- KCaBi in Pnma, orthorhombic: r2SCAN volume 37.9 Å³/atom
- Zr₂HCl₄ in Pm, monoclinic: optB86b-vdW volume 18.9 Å³/atom
- TiRuSn in F4̄3m, cubic: PBE volume 19.8 Å³/atom
- NiTiTe5 in Cmcm, no spin: r²SCAN+rVV10 volume 25.9 Å³/atom